Calculated properties

[r²SCAN] Ca1 Mg2 Pd9 in P4/mmm, Pt_Pd (site 3 of 4), 1 out of 18: lattice constant a = 4.006 Å, lattice constant c = 11.87 Å, mean distance from the doped site to its 12 nearest neighbours = 2.783 Å, change in volume per atom = -0.027 %